DFT results

Formula  Symmetry  Case  Method  Work function φ [eV]
Al19 Co6(310) surface  C2/m  spin polarisation off  DFT-r2SCAN  4.43
S2 Sc4 Se1(023) surface  Cmcm  -  r2SCAN+rVV10  3.23